Compound; Symmetry; System; Functional; Result
CsCrP2Se7; #5; -; DFT-PBEsol; "direction-averaged hole mass m_h (harmonic mean) 3.741 m₀; highest spin magnetic moment among all atomic sites 3.281 μB"
CdZnSSe; #156; uniaxial [0001] strain of +3.6%, laterally clamped; Stillinger-Weber (force field); lowest q = 0 optical phonon frequency ν_opt (minus sign if imaginary) 92.08 cm⁻¹